GaPSiSe [P3m1] (at the lattice parameters of GaPSiS) was studied in DFT (LDA), where its calculated band gap equals 0.42 eV. Within hybrid DFT (HSE06), MoRuIrO6 [P3m1] (ε_biax = +1% in the (0001) plane) is found to have a calculated band gap of 0.00 eV.